Crystal & Symmetry & Theory & Remark & Formation energy [eV/atom] & experimental value \\
\hline
CeNi2In & Fm-3m & DFT (r2SCAN) & - & -0.31 & - \\
As1 Cl6 Li2 Rb1 & No. 148 & hybrid DFT (HSE06) & doubtful: it includes the strain energy of another functional's geometry & -1.45 & - \\
Sn5S2SeTe2 & C2/m & MACE-MPA-0 (machine-learned potential) & - & -0.35 & - \\
Pb2 S8 Ti1 V1 & No. 164 & DFT (LDA) & doubtful: it includes the strain energy of another functional's geometry & -0.54 & - \\
Nb2V3Mo & R-3m & hybrid DFT (HSE06) & - & -0.15 & - \\
Cl6 In1 Ti1 & No. 148 & DFT-PBEsol & - & -1.37 & - \\
Ag2 Ge1 S3 & No. 8 & WC & doubtful: it includes the strain energy of another functional's geometry & -0.10 & Ag2 Ge1 S3 (Cmc21): formation enthalpy -198 kJ/mol (298 K, EMF) \\
Ca2 In1 Pd2 Sn3 & No. 8 & PET-OMat-S (machine-learned potential) & - & -0.67 & - \\
Ni2 Sb1 Zr1 & No. 225 & DFT-PBEsol & - & -0.46 & - \\
Ru1 S3 Yb1 & No. 62 & SevenNet-0 (machine-learned potential) & doubtful: it relaxed to a cell whose proportions differ from the given one's by over 8% & -0.99 & - \\
C₂₂H₂₅Br₂NO₂S₂Si & No. 2 & optB88-vdW & doubtful: it includes the strain energy of another functional's geometry & -0.14 & - \\
Ba2Pt3HgSn4 & P-4m2 & DFT (r2SCAN) & - & -0.76 & - \\